Calculated properties

(111)-oriented Ga2Fe6B surface [Fm-3m]; r²SCAN; surface energy 1.8 J/m²
CsLa2AgS4 [Cmcm], (001) surface; r2SCAN+rVV10; surface energy 0.6 J/m²
Zn2Sn2SbP3 [C2], (100) surface; r²SCAN; surface energy 0.7 J/m²
(100)-oriented AlNi4Y2Si3 surface [P-4m2], no spin; GGA-PBEsol; surface energy 1.9 J/m²
AgGaTeSe [I212121], (110) surface; r²SCAN; surface energy 0.3 J/m²
Sc3IrZn2 [P-3m1], (10-12) surface; r²SCAN; surface energy 1.6 J/m²
(110)-oriented K2SiAs2 surface [Ibam]; r2SCAN+rVV10; surface energy 0.3 J/m²
(112)-oriented La2SrSe4 surface [I-42d]; r2SCAN+rVV10; surface energy 0.8 J/m²
(01-18)-oriented Al2Ti5CN2 surface [R3m]; r²SCAN; surface energy 2.2 J/m²
(100)-oriented AlTa3 surface [Pm-3n]; r²SCAN; surface energy 2.5 J/m²
(100)-oriented KVO2(TeO4)·H2O surface [P21/c]; r²SCAN; surface energy 0.2 J/m²
(331)-oriented InHfAg2 surface [Fm-3m]; r²SCAN; surface energy 1.3 J/m²